diamond cubic Si [Fd-3m], Pt on Si's site next to S on Si's site, charge 0, spin 1, about C3v symmetry, nucleus: Si with 4 Si at 2.36 Å, 3.8 Å from the atom with the most spin, mean of 6 alike by PBEsol on HSE06 geometries (remark: the ground state is unsure; a mean over unlike nuclei or directions; not a gapped ground state in this method; sensitive to the k-mesh; rough, as it's sensitive to the k-mesh; the isotropic part lacks core polarization) → isotropic ²⁹Si hyperfine coupling a -10.3 MHz, axial ²⁹Si hyperfine coupling b (A∥ = a + 2b) -0.91 MHz
4H-SiC [P63mc], Pd on Si's site, 4H polytype, charge -2, spin 1, on the hexagonal site of Si, about C3v symmetry, nucleus: Si with 4 C at 1.81 to 1.91 Å, 3.1 Å from the atom with the most spin, mean of 3 alike by r2SCAN on HSE06 geometries (remark: the ground state is unsure; the isotropic part lacks core polarization) → isotropic ²⁹Si hyperfine coupling a 6.38 MHz, axial ²⁹Si hyperfine coupling b (A∥ = a + 2b) -0.41 MHz